We ran optB88-vdW//r2SCAN+rVV10 on MoO2Cl2 adsorbed on a full inhibitor layer of pivalic acid (bound by tBuCOOH → C5H9O* + O* + ½ H2; 2.6 per nm²) on clean Mo(110) (1.54 nm² supercell) (remark: not checked against measurements; it binds more strongly between the inhibitors) and found that its molecular ΔE_ads (negative for binding) is -0.53 eV.
When (cyclopentadienyl)tris(dimethylamido)hafnium adsorbed on amorphous SiO2 with 4.1 Si-CH3 per nm² (1.45 nm² cell) is calculated with rev-vdW-DF2//r2SCAN+rVV10 (remark: not checked against measurements; one patch of a glass that a learned potential made; the slab may have a lower form), the molecular ΔE_ads (negative for binding) is -0.70 eV.
We ran optB88-vdW//r2SCAN+rVV10 on tricarbonyl(1,3-cyclohexadiene)ruthenium adsorbed on a full inhibitor layer of pyridine (bound by pyridine → pyridine*; 2.5 per nm²) on bare Ru(0001) (1.57 nm² cell) (remark: not checked against measurements; it binds more strongly between the inhibitors) and found that its molecular ΔE_ads (negative for binding) is -0.78 eV.
We ran r2SCAN+rVV10 on bis(ethylcyclopentadienyl)ruthenium adsorbed on a full inhibitor layer of butylphosphonic acid (bound by BuPO3H2 + OH* → PC4H10O3* + H2O; 4.5 per nm²) on hydroxylated m-ZrO2(-111), bridging OH coverage 4.5 nm⁻² (1.33 nm² supercell) (remark: not checked against measurements; the reference layer relaxed to a lower form) and found that its molecular ΔE_ads (negative for binding) is -0.81 eV.
When H2 adsorbed on amorphous TiO2 with 4.1 OH per nm², carrying the product of O-H* + Ru(tmm)(CO)3 → O-Ru(CO)3(tmm·H)* (1.46 nm² cell) is calculated with ωB97M-V//r2SCAN+rVV10 (remark: not checked against measurements; one patch of a glass that a learned potential made), the molecular ΔE_ads (negative for binding) is -0.12 eV.
When 1-octanethiol adsorbed on amorphous Al2O3 film surface with an areal OH density of 7.2/nm² (2.22 nm² supercell) is calculated with optB88-vdW//r2SCAN+rVV10 (remark: not checked against measurements; one patch of a glass that a learned potential made; the slab has a lower form), the molecular ΔE_ads (negative for binding) is -1.50 eV.
When tetraisopropoxohafnium adsorbed on a full inhibitor layer of butanethiol (bound by BuSH → C4H9* + S* + ½ H2; 2.7 per nm²) on clean W(110) (1.48 nm² supercell) is calculated with optB88-vdW//r2SCAN+rVV10 (remark: not checked against measurements; its electronic state is in doubt), the molecular ΔE_ads (negative for binding) is -1.33 eV.
We ran optB88-vdW//r2SCAN+rVV10 on MoO2Cl2 adsorbed on a full inhibitor layer of acetylacetone (enol) (bound by Hacac → C5H7O2* + H*; 2.6 per nm²), less one molecule per cell, on bare C54-TiSi2(001) (1.57 nm² cell) (remark: not checked against measurements; the slab has a lower form) and found that its molecular ΔE_ads (negative for binding) is -4.12 eV.
We ran r2SCAN+rVV10 on MoCl5 adsorbed on a full inhibitor layer of butanethiol (bound by BuSH → C4H9S* + ½ H2; 5.6 per nm²), less one molecule per cell, on bare TiN(100) surface (1.78 nm² supercell) (remark: not checked against measurements; the adsorbed precursor is ionized, so this holds only at about one per cell; the reference layer relaxed to a lower form) and found that its molecular ΔE_ads (negative for binding) is -1.16 eV.
When bis(cyclopentadienyl)ruthenium adsorbed on Cu2O(100) with 5.6 bridging OH per nm² (a model of copper's native oxide) (1.43 nm² cell) is calculated with HSE06-D3(BJ)//r2SCAN+rVV10 (remark: not checked against measurements), the molecular ΔE_ads (negative for binding) is -0.94 eV.
We ran HSE06-D3(BJ)//r2SCAN+rVV10 on tetrakis(dimethylamido)hafnium adsorbed on a full inhibitor layer of dichlorodimethylsilane (bound by SiMe2Cl2 + H* → SiC2H6Cl* + HCl; 2.6 per nm²) on amorphous Si3N4 with 4.3 NH2 and 4.3 NH per nm² (1.16 nm² cell) (remark: not checked against measurements; one patch of a glass that a learned potential made; the slab has a lower form) and found that its molecular ΔE_ads (negative for binding) is -0.82 eV.
When SiH3Cl adsorbed on Si(100)-(2×1):Cl with one Cl per dimer atom (1.18 nm² supercell) is calculated with ωB97M-V//r2SCAN+rVV10 (remark: not checked against measurements), the molecular ΔE_ads (negative for binding) is -0.23 eV.
We ran rev-vdW-DF2//r2SCAN+rVV10 on bis(ethylcyclopentadienyl)ruthenium adsorbed on a full inhibitor layer of bis(dimethylamino)dimethylsilane (bound by SiMe2(NMe2)2 + H* → SiC4H12N* + C2H7N; 1.7 per nm²) on amorphous HfO2 with 6.7 OH per nm² (1.19 nm² cell) (remark: not checked against measurements; one patch of a glass that a learned potential made) and found that its molecular ΔE_ads (negative for binding) is -0.67 eV.
When RuO4 adsorbed on SiC (4H polytype, (0001) surface, one H bound to each top Si) (0.98 nm² supercell) is calculated with r2SCAN+rVV10 (remark: not checked against measurements; on the hexagonally stacked one of this polytype's two terraces), the molecular ΔE_ads (negative for binding) is -0.28 eV.
When RuO4 adsorbed on a full inhibitor layer of 3-hexyne (bound by hexyne → C6H9* + ½ H2; 2.7 per nm²), less one molecule per cell, on bare Cu(111) (1.48 nm² cell) is calculated with r2SCAN+rVV10 (remark: not checked against measurements), the molecular ΔE_ads (negative for binding) is -3.48 eV.
We ran HSE06-D3(BJ)//r2SCAN+rVV10 on PCl3 adsorbed on bare Ge(100), with buckled dimers (p(2×2)) (1.28 nm² cell) (remark: not checked against measurements) and found that its molecular ΔE_ads (negative for binding) is -1.09 eV.
We ran HSE06-D3(BJ)//r2SCAN+rVV10 on H2O adsorbed on a full inhibitor layer of aniline (bound by aniline + OH* → C6H6N* + H2O; 2.7 per nm²) on amorphous MoO3 with 4.1 × 10¹⁴ OH/cm² (model of Mo native oxide) (1.46 nm² supercell) (remark: r2SCAN+rVV10 missed its lab check on layers' densities and losses; one patch of a glass that a learned potential made) and found that its molecular ΔE_ads (negative for binding) is -0.05 eV.